Relaxed structures from a DFT study of a free-standing (110) film of 10 cation layers cut from rock salt (Fm-3m) AlN; 2×2 cell, with 2 HF taken up on each face per 46 Å² cell

They can include metastable forms, forms that only their symmetry keeps from distorting, and reference structures, such as a clean host or a free molecule. Many lattices were held, and may come from another functional. Learned potentials proposed many of the starting structures, and made any amorphous part.

A film (40 Al, 4 F, 4 H and 40 N atoms), relaxed in r2SCAN+rVV10:
88
Lattice="5.6991 0 0 0 8.0598 0 0 0 29.3" pbc="T T F"
F 2.843 6.052 6.993
F 5.693 6.052 6.993
H 1.419 4.09 7.282
H 4.268 8.016 7.284
Al 4.268 5.753 8.146
Al 1.419 6.353 8.146
N 4.268 0.274 8.247
N 1.419 3.773 8.245
N 1.419 0.121 8.318
N 4.268 3.925 8.316
Al 1.419 1.922 8.51
Al 4.269 2.124 8.51
Al 2.855 0.004 9.605
Al 5.682 0.005 9.605
Al 0.005 4.042 9.603
Al 2.832 4.042 9.603
N 2.844 6.053 9.564
N 5.693 6.053 9.565
N 2.844 2.023 9.761
N 5.693 2.023 9.76
N 1.419 4.059 11.057
N 4.269 4.059 11.109
Al 1.42 6.057 11.059
Al 4.269 6.051 11.059
N 1.42 8.049 11.112
N 4.269 8.049 11.06
Al 1.419 2.018 11.163
Al 4.269 2.029 11.163
N 2.844 2.024 12.535
N 5.694 2.024 12.531
Al 2.85 4.059 12.497
Al 5.689 4.059 12.497
N 2.845 6.055 12.495
N 5.694 6.055 12.5
Al 0 8.049 12.502
Al 2.84 8.049 12.503
N 1.42 0.008 13.949
N 4.27 0.007 13.933
N 1.42 4.042 13.923
N 4.27 4.042 13.939
Al 1.421 6.059 13.933
Al 4.268 6.058 13.933
Al 1.419 2.02 13.958
Al 4.271 2.021 13.958
Al 2.846 4.043 15.342
Al 5.694 4.042 15.342
Al 2.844 0.005 15.367
Al 5.696 0.006 15.367
N 2.845 2.022 15.377
N 5.694 2.022 15.361
N 2.845 6.057 15.351
N 5.694 6.057 15.367
N 1.42 0.009 16.805
N 4.27 0.009 16.8
Al 1.415 2.004 16.803
Al 4.275 2.005 16.803
N 1.42 4.04 16.765
N 4.27 4.041 16.769
Al 1.425 6.075 16.797
Al 4.264 6.075 16.797
Al 2.845 4.046 18.137
Al 5.694 4.035 18.137
Al 2.845 0.007 18.241
Al 5.695 0.012 18.241
N 2.845 2.005 18.243
N 5.694 2.006 18.191
N 2.845 6.075 18.188
N 5.694 6.075 18.24
N 1.42 4.041 19.539
N 4.269 4.041 19.54
N 1.42 0.011 19.736
N 4.27 0.011 19.735
Al 1.431 2.023 19.697
Al 4.258 2.023 19.697
Al 1.408 6.06 19.695
Al 4.281 6.06 19.695
Al 5.694 3.941 20.79
Al 2.845 4.143 20.79
N 5.694 2.14 20.984
N 2.844 5.944 20.982
N 2.844 2.292 21.055
N 5.694 5.791 21.053
Al 5.694 0.312 21.154
Al 2.844 7.772 21.153
H 2.844 1.975 22.018
H 5.694 6.109 22.016
F 1.42 0.014 22.307
F 4.268 0.014 22.306

A film (40 Al, 4 F, 4 H and 40 N atoms), relaxed in r2SCAN+rVV10:
88
Lattice="5.6991 0 0 0 8.0598 0 0 0 29.3" pbc="T T F"
F 0.003 6.045 6.998
F 2.852 6.045 6.998
H 1.427 4.083 7.288
H 4.276 8.01 7.289
Al 4.277 5.746 8.151
Al 1.427 6.348 8.151
N 1.427 0.115 8.323
N 4.277 0.267 8.252
N 1.427 3.766 8.251
N 4.277 3.919 8.322
Al 1.427 1.916 8.517
Al 4.277 2.117 8.516
Al 0.014 4.035 9.609
Al 2.841 4.035 9.609
N 0.002 6.047 9.569
N 2.852 6.047 9.569
Al 2.863 8.058 9.611
Al 5.69 8.058 9.611
N 0.002 2.017 9.767
N 2.852 2.017 9.767
N 1.427 4.052 11.063
N 4.277 4.051 11.115
Al 4.276 6.045 11.063
Al 1.427 6.05 11.064
N 1.427 8.043 11.118
N 4.277 8.043 11.066
Al 1.427 2.011 11.171
Al 4.276 2.022 11.171
N 0.002 2.016 12.541
N 2.852 2.016 12.541
Al 2.856 4.051 12.503
Al 5.696 4.051 12.503
N 0.002 6.048 12.501
N 2.852 6.048 12.501
Al 0.007 8.043 12.508
Al 2.847 8.043 12.508
N 4.276 0.002 13.938
N 1.426 4.033 13.929
N 4.276 4.032 13.945
Al 1.426 6.051 13.934
Al 4.276 6.05 13.934
N 1.426 0.002 13.955
Al 1.427 2.013 13.968
Al 4.276 2.014 13.968
Al 0 4.032 15.348
Al 2.852 4.032 15.348
Al 0.003 0.003 15.372
Al 2.85 0.003 15.372
N 0.001 2.015 15.383
N 2.851 2.015 15.383
N 0.001 6.049 15.355
N 2.851 6.049 15.355
N 1.426 0.01 16.81
N 4.276 0.01 16.805
Al 1.426 1.997 16.824
Al 4.275 1.998 16.824
N 1.426 4.025 16.772
N 4.276 4.025 16.776
Al 1.426 6.068 16.788
Al 4.276 6.067 16.788
Al 0.001 4.023 18.144
Al 2.851 4.023 18.144
Al 0.001 0.011 18.245
Al 2.85 0.011 18.245
N 0.001 6.067 18.181
N 2.851 6.067 18.181
N 0.001 1.999 18.261
N 2.851 1.999 18.261
N 1.426 4.026 19.549
N 4.275 4.026 19.55
Al 1.426 6.04 19.647
Al 4.276 6.04 19.647
N 1.426 0.013 19.738
N 4.275 0.013 19.737
Al 1.426 2.001 19.757
Al 4.275 2.001 19.757
Al 0.001 4.142 20.798
Al 2.851 4.142 20.798
N 0.001 5.94 20.96
N 2.851 5.94 20.96
N 0.001 2.286 21.086
N 2.851 2.286 21.087
Al 0.001 7.761 21.151
Al 2.851 7.761 21.151
H 0.001 1.964 22.048
H 2.85 1.964 22.048
F 1.426 0.036 22.302
F 4.276 0.036 22.301

A film (40 Al, 4 F, 4 H and 40 N atoms), relaxed in r2SCAN+rVV10:
88
Lattice="5.6991 0 0 0 8.0598 0 0 0 29.3" pbc="T T F"
F 2.844 6.012 7.003
F 5.694 6.012 7.003
H 1.421 4.083 7.257
H 4.27 4.083 7.257
N 1.421 3.762 8.218
N 4.27 3.762 8.218
Al 1.42 6.348 8.154
Al 4.269 6.348 8.154
N 1.42 0.109 8.345
N 4.27 0.109 8.345
Al 1.421 1.907 8.508
Al 4.27 1.907 8.508
Al 2.846 4.047 9.548
Al 5.695 4.047 9.548
N 2.846 6.035 9.566
N 5.695 6.035 9.566
Al 2.845 0.008 9.658
Al 5.695 0.008 9.658
N 2.846 2.023 9.757
N 5.695 2.023 9.757
N 1.421 4.049 11.045
N 4.271 4.049 11.045
Al 1.421 6.037 11.059
Al 4.271 6.037 11.059
N 1.421 8.042 11.124
N 4.271 8.042 11.124
Al 1.421 2.027 11.162
Al 4.271 2.027 11.162
N 2.846 2.024 12.534
N 5.696 2.024 12.534
Al 2.847 4.049 12.482
Al 5.696 4.049 12.482
N 2.846 6.038 12.495
N 5.696 6.038 12.495
Al 2.846 8.043 12.517
Al 5.696 8.043 12.517
N 1.422 4.031 13.923
N 4.271 4.031 13.923
Al 1.422 6.045 13.929
Al 4.271 6.045 13.929
N 1.422 0.001 13.95
N 4.271 0.001 13.95
Al 1.422 2.017 13.962
Al 4.271 2.017 13.962
Al 2.847 4.031 15.339
Al 5.696 4.031 15.339
N 2.846 6.046 15.35
N 5.696 6.046 15.35
Al 2.846 0.002 15.371
Al 5.696 0.002 15.371
N 2.847 2.016 15.378
N 5.696 2.016 15.378
N 1.422 0.009 16.805
N 4.271 0.009 16.805
Al 1.422 1.997 16.819
Al 4.271 1.997 16.819
N 1.422 4.023 16.766
N 4.271 4.023 16.766
Al 1.422 6.066 16.783
Al 4.271 6.066 16.783
Al 2.846 4.021 18.138
Al 5.696 4.021 18.138
Al 2.846 0.01 18.241
Al 5.696 0.01 18.241
N 2.846 6.065 18.176
N 5.696 6.065 18.176
N 2.846 1.998 18.255
N 5.696 1.998 18.255
N 1.421 4.024 19.543
N 4.271 4.024 19.543
Al 1.421 6.038 19.642
Al 4.271 6.038 19.642
N 1.421 0.011 19.734
N 4.271 0.011 19.734
Al 1.421 1.999 19.752
Al 4.271 2 19.752
Al 2.846 4.14 20.792
Al 5.696 4.14 20.792
N 2.846 5.938 20.955
N 5.695 5.938 20.955
N 2.846 2.284 21.081
N 5.696 2.284 21.081
Al 2.846 7.758 21.146
Al 5.695 7.758 21.146
H 2.846 1.963 22.043
H 5.695 1.963 22.043
F 1.421 0.034 22.297
F 4.27 0.034 22.297
